Simulation summary

Q: What does PBEsol give for the point defect Iᵢ× in Cs₂ThBr₅I in #107 (supercell size: 36 atoms)?
A: The total spin magnetic moment of the cell is 1 μB and the max. atomic spin moment ms is 0.478 μB.

Task: estimate the r2SCAN result for the point defect v_Nb× (site 1 of 2) in MgGeNb₂O₈ in #8 (supercell size: 36 atoms).
Answer: total spin magnetic moment of the cell 5 μB and max. atomic spin moment ms 1.072 μB

Task: estimate the LDA result for the point defect Te_Br (6-fold site) in bromide of Millon's base (Hg₂NBr) (1 of 8 replaced) (remark: doubtful: the moment doesn't fit the electron count, so bands are partly filled on this k-mesh).
Answer: total spin magnetic moment of the cell 0.621 μB and max. atomic spin moment ms 0.232 μB

Task: estimate the r2SCAN result for the point defect Hᵢ× in LuPb₂SbO₆ in #12 (supercell size: 30 atoms) (remark: doubtful: the cell's symmetry or starting geometry may have kept it from a lower structure).
Answer: total spin magnetic moment of the cell 1 μB and max. atomic spin moment ms 0.496 μB

Q: What does PBEsol give for the point defect Sb_Co× (7-fold site) in Nb₄Co₅Sb₅ in #82 (supercell size: 28 atoms) (remark: doubtful: the moment doesn't fit the electron count, so bands are partly filled on this k-mesh)?
A: The total spin magnetic moment of the cell is 0.714 μB and the max. atomic spin moment ms is 0.141 μB.

Task: estimate the r2SCAN result for the point defect Te_Cl (4-fold site) in KCl₃ in #2 (1 of 24 replaced).
Answer: total spin magnetic moment of the cell 1 μB and max. atomic spin moment ms 0.401 μB

Task: estimate the LAK result for the point defect v_Ge× (site 2 of 2) in YGe₂TaO₈ in #82 (supercell size: 24 atoms).
Answer: total spin magnetic moment of the cell 4 μB and max. atomic spin moment ms 0.716 μB

Q: What does r2SCAN give for the point defect Ni_Co (site 1 of 2) in Co₃C₂Se₂O₁₀ in #12 (1 of 6 replaced)?
A: The total spin magnetic moment of the cell is 17 μB and the max. atomic spin moment ms is 2.653 μB.

Q: What does DD-r2SCANH give for the point defect Bi_Sn in SnTi₃O₇ in #11 (1 of 4 replaced) (remark: doubtful)?
A: The total spin magnetic moment of the cell is 0.500 μB and the max. atomic spin moment ms is 0.106 μB.

Q: What does r2SCAN give for the point defect Mg_Ag in NaAg₃TiTe₄ in #215 (1 of 12 replaced)?
A: The total spin magnetic moment of the cell is 1 μB and the max. atomic spin moment ms is 0.544 μB.

Task: estimate the r2SCAN result for the point defect v_O× (site 4 of 5) in Ba₂OsHO₆ in #8 (supercell size: 30 atoms) (remark: not the ground state).
Answer: total spin magnetic moment of the cell 5 μB

Q: What does LDA give for the point defect v_H× in CuH₃NCl in #199 (supercell size: 48 atoms)?
A: The total spin magnetic moment of the cell is 0.999 μB and the max. atomic spin moment ms is 0.341 μB.

Q: What does mBEEF give for the point defect Cd_Ta in monoclinic LaTaO₄ in #14 (1 of 4 replaced) (remark: doubtful: the moment doesn't fit the electron count, so bands are partly filled on this k-mesh)?
A: The total spin magnetic moment of the cell is 1.836 μB and the max. atomic spin moment ms is 0.615 μB.

Q: What does PBEsol+SOC give for Co substituting for Li in LiCa2NTe in P4/mmm (1 in 6)?
A: The total spin magnetic moment of the cell is 2.081 μB, the max. atomic spin moment ms is 1.724 μB and the max. abs. orbital moment on a single atom is 0.051 μB.

Q: What does PBEsol give for the point defect Ni_Co in HfCo₂ in #227 (1 of 16 replaced) (remark: doubtful)?
A: The total spin magnetic moment of the cell is 4.851 μB.

Task: estimate the MS-B86bl result for the point defect v_Mg× in Ca₃MgO₄ in #47 (supercell size: 32 atoms) (remark: doubtful: the moment doesn't fit the electron count, so bands are partly filled on this k-mesh).
Answer: total spin magnetic moment of the cell 1.881 μB and max. atomic spin moment ms 0.268 μB

Task: estimate the PBEsol result for a neutral Al vacancy in AlBN2 in R3m (64-atom cell) (remark: doubtful: the moment doesn't fit the electron count, so bands are partly filled on this k-mesh).
Answer: total spin magnetic moment of the cell 1.884 μB and max. atomic spin moment ms 0.275 μB

Task: estimate the PBEsol result for the point defect As_S (site 1 of 4) in Li₂CoGeS₄ in #7 (1 of 16 replaced).
Answer: total spin magnetic moment of the cell 11 μB and max. atomic spin moment ms 2.108 μB

Q: What does r2SCAN+rVV10 give for the point defect Cl_Se (site 4 of 4) in Ta₂CrSe₄Te₂ in #156 (6.25% Cl doping) (remark: doubtful: the cells may be in different spin or electronic states, so their differences needn't come from the stated change)?
A: The total spin magnetic moment of the cell is 10.57 μB.

Q: What does vdW-DF-C09 give for Ti substituting for I (site 2 of 4) in NaAuI₄O₁₂ in P1 (1 in every 8 substituted)?
A: The total spin magnetic moment of the cell is 1 μB and the max. atomic spin moment ms is 0.261 μB.

Q: What does PBEsol give for the point defect Scᵢ× in BaScCuTe₃ in #63 (supercell size: 36 atoms) (remark: doubtful: the moment doesn't fit the electron count, so bands are partly filled on this k-mesh)?
A: The total spin magnetic moment of the cell is 1.175 μB and the max. atomic spin moment ms is 0.352 μB.

Q: What does HLE17 give for the point defect Ti_Sc (site 2 of 2) in Sc₂InAl₂N₅ in #107 (1 of 10 replaced) (remark: doubtful: the moment doesn't fit the electron count, so bands are partly filled on this k-mesh)?
A: The total spin magnetic moment of the cell is 0.556 μB and the max. atomic spin moment ms is 0.401 μB.

Task: estimate the vdW-DF2 result for the point defect v_S× (next to 1 Mo and 2 Sn) in a sheet of SnWMoS₆ (supercell size: 27 atoms) (remark: doubtful: the moment doesn't fit the electron count, so bands are partly filled on this k-mesh).
Answer: total spin magnetic moment of the cell 1.5 μB and max. atomic spin moment ms 0.731 μB

Task: estimate the HSE06 result for the point defect O_F in Sr₂CN₂F₂ in #164 (1 of 8 replaced).
Answer: total spin magnetic moment of the cell 1 μB